{"compound": "amorphous Al2O3 surface at a coverage of 7.2 OH per nm²", "system": "Cl atom (bonded to Al; accepting an H bond from O; one of 3 alike) of intact adsorbed AlCl3, θ = 0.90 nm⁻²", "method": "r2SCAN ΔSCF on r2SCAN+rVV10 geometries", "remark": "not checked against measurements; one small patch, and a learned potential made the glass; the surface is metastable, as it has a lower form; a bond of the surface opens", "Cl 2p3/2 binding energy minus that of Cl bonded to Al in gaseous AlCl3 [eV]": -2.18, "Cl 2p3/2 XPS shift due to initial-state effects, relative to Al-bound Cl in AlCl3 vapor [eV]": -1.36, "Cl 2p3/2 core-level shift minus its initial-state part, relative to Cl bonded to Al in gas-phase AlCl3 [eV]": -0.82}
{"compound": "(111) surface of TiN with a full oxygen overlayer where the next nitrogen layer would lie and hydrogen on every third oxygen atom", "system": "Cl atom (in ClMoO2; bonded to Mo) of the adsorbed product of the step O-H* + MoO2Cl2 → O-MoO2Cl* + HCl, θ = 1.08 nm⁻²", "method": "PBEsol ΔSCF on r2SCAN+rVV10 geometries", "remark": "not checked against measurements; an idealized termination; the product may have lower forms", "Cl 2p3/2 binding energy shift relative to Cl bonded to Mo in gas-phase MoO2Cl2 (work function of the adsorbate-free surface added) [eV]": -3.93}
{"compound": "beta-Si3N4 (0001) (clean surface)", "system": "Cl atom (bonded to Si of the surface) of reacted BCl3 (split into BCl2 (on N and Si) and Cl (on Si)), θ = 0.67 nm⁻²", "method": "PBEsol ΔSCF on r2SCAN+rVV10 geometries", "remark": "not checked against measurements; the surface is metastable, as it has a lower form; other products may be lower", "Cl 2p3/2 binding energy minus that of Cl bonded to B in gaseous BCl3 [eV]": -1.67}
{"compound": "Ge(100)-(2×1), with one OH and one H on each dimer, and every OH on the same side of the row", "system": "Cl atom (in BCl2; bonded to B; one of 2 alike) of the adsorbed product of the step O-H* + BCl3 → O-BCl2* + HCl, coverage 0.78 per nm²", "method": "PBEsol ΔSCF on r2SCAN+rVV10 geometries", "remark": "not checked against measurements; the product may have lower forms", "Cl 2p3/2 binding energy minus that of Cl bonded to B in gaseous BCl3 [eV]": -2.16}
{"compound": "adsorbate-free Ir (111) facet", "system": "Cl atom (in Cl2Si; bonded to Si, and to Ir of the surface) of reacted SiHCl3 (split into Cl2Si (on Ir), H (on Ir) and Cl (on Ir)), θ = 0.98 nm⁻²", "method": "r2SCAN ΔSCF on r2SCAN+rVV10 geometries", "remark": "not checked against measurements; other products may be lower", "Cl 2p3/2 binding energy shift relative to Cl bonded to Si in gas-phase SiHCl3 (work function of the adsorbate-free surface added) [eV]": -2.17, "ΔBE_initial(Cl 2p3/2) vs. Cl bonded to Si in SiHCl3(g), with Φ of the adsorbate-free surface added [eV]": 0.89, "Cl 2p3/2 core-level shift minus its initial-state part, both relative to Cl bonded to Si in gas-phase SiHCl3 and with the adsorbate-free surface work function added [eV]": -3.06}
{"compound": "clean monoclinic HfO2(-111) slab", "system": "Cl atom (in Cl4Si2; bonded to Si, and to Hf of the surface; one of 2 alike) of reacted Si2Cl6 (split into Cl4Si2 (on Hf and O) and 2 × Cl (on Hf)), θ = 0.76 nm⁻²", "method": "r2SCAN ΔSCF on r2SCAN+rVV10 geometries", "remark": "not checked against measurements; other products may be lower", "Cl 2p3/2 binding energy minus that of Cl bonded to Si in gaseous Si2Cl6 [eV]": -0.67, "Cl 2p3/2 XPS shift due to initial-state effects, relative to Si-bound Cl in Si2Cl6 vapor [eV]": 0.48, "Cl 2p3/2 core-level shift minus its initial-state part, relative to Cl bonded to Si in gas-phase Si2Cl6 [eV]": -1.15}
{"compound": "bare (010) surface of NiSi (space group Pnma, b < a and b < c)", "system": "Cl atom (in Cl3OW; bonded to W, and to Ni of the surface; one of 2 alike) of reacted WOCl4 (split into Cl3OW (on Ni and Si) and Cl (on Si)), θ = 0.89 nm⁻²", "method": "PBEsol ΔSCF on r2SCAN+rVV10 geometries", "remark": "not checked against measurements; the thin slab distorts; the surface is metastable, as it has a lower form; other products may be lower", "Cl 2p3/2 binding energy shift relative to Cl bonded to W in gas-phase WOCl4 (work function of the adsorbate-free surface added) [eV]": -2.78}
{"compound": "α-cristobalite SiO2(101) surface with 4.9 single silanol groups per nm²", "system": "Cl atom (in Cl3HfMgO; bonded to Hf; accepting an H bond from O; one of 2 alike) of the adsorbed product of the step Mg-O-H* + HfCl4 → Mg-O-HfCl3* + HCl (earlier: MgCp2 binds at O-H and loses Cp as CpH, then H2O replaces the grafted group's Cp with OH, releasing CpH), θ = 0.61 nm⁻²", "method": "HSE06 ΔSCF on r2SCAN+rVV10 geometries", "remark": "not checked against measurements; the product may have lower forms", "Cl 2p3/2 binding energy minus that of Cl bonded to Hf in gaseous HfCl4 [eV]": -1.01}
{"compound": "bare Si(100) slab with p(2×2) dimer buckling", "system": "Cl atom (bonded to Si of the surface) of reacted ClF3 (split into Cl (on Si) and 3 × F (on Si)), θ = 0.85 nm⁻²", "method": "HSE06 ΔSCF on r2SCAN+rVV10 geometries", "remark": "not checked against measurements; other products may be lower", "Cl 2p3/2 binding energy shift relative to Cl bonded to 3 F in gas-phase ClF3 [eV]": -9.23}
{"compound": "bare W(110)", "system": "Cl atom (bonded to 3 W of the surface) of reacted HfCp2Cl2 (split into C10H9ClHf (on W), H (on W) and Cl (on W)), coverage 0.88 per nm²", "method": "r2SCAN ΔSCF on r2SCAN+rVV10 geometries", "remark": "not checked against measurements; other products may be lower", "core-level Cl 2p3/2 binding-energy shift (relative to Cl bonded to Hf in gaseous HfCp2Cl2, after adding the adsorbate-free surface's work function) [eV]": 0.45, "initial-state part of the Cl 2p3/2 shift (relative to Cl bonded to Hf in gaseous HfCp2Cl2, after adding the adsorbate-free surface's work function) [eV]": 3.18, "final-state (screening) part of the Cl 2p3/2 shift (relative to Cl bonded to Hf in gaseous HfCp2Cl2, after adding the adsorbate-free surface's work function) [eV]": -2.73}
{"compound": "Ru(0001) with a quarter monolayer of atomic oxygen adsorbed at hcp hollows in a (2×2) arrangement", "system": "Cl atom (bonded to 3 Ru of the surface; one of 2 alike) of reacted Si2Cl6 (split into Cl4Si2 (on O and Ru) and 2 × Cl (on Ru)), θ = 0.99 nm⁻²", "method": "PBEsol ΔSCF on r2SCAN+rVV10 geometries", "remark": "not checked against measurements; other products may be lower", "Cl 2p3/2 binding energy shift relative to Cl bonded to Si in gas-phase Si2Cl6 (work function of the adsorbate-free surface added) [eV]": -2.43}
{"compound": "adsorbate-free Al (111) facet", "system": "Cl atom (in Cl4Mo; bonded to Mo; one of 2 alike) of the adsorbed product of the step MoCl5 → MoCl4* + Cl*, θ = 0.91 nm⁻²", "method": "PBEsol ΔSCF on r2SCAN+rVV10 geometries", "remark": "not checked against measurements; the product may have lower forms", "Cl 2p3/2 binding energy shift relative to Cl bonded to H in gas-phase HCl (work function of the adsorbate-free surface added) [eV]": -5.11}